Formula & Space group & System & Functional & Remark & ν_anh(0→1) of the uncoupled mode [1/cm] & Anharmonic wavenumber of the first overtone [1/cm] & Anharmonic fundamental ν01 after H → D isotopic substitution [1/cm] & Anharmonic isotopic frequency ratio ν_H/νD & Percentage change in wavenumber from harmonic to anharmonic [%] \\
\hline
α-quartz SiO2 & P3221 & C on O's site next to interstitial H, charge 0, C1 symmetry, local vibrational mode: the highest of 2, mainly a stretch of C-H & r²SCAN & - & 3074 & 6041 & 2275 & 1.351 & -3.4 \\
wurtzite GaN & P6_3mc & P_N-H_i complex, charge +1, Cs symmetry, local vibrational mode: the highest of 6 found about its light atoms, mainly a stretch of N-H & r²SCAN & the structure may be metastable in r2SCAN; the neighbours' giving way would lower it by roughly 2% & 3115 & 6044 & 2308 & 1.350 & -5.6 \\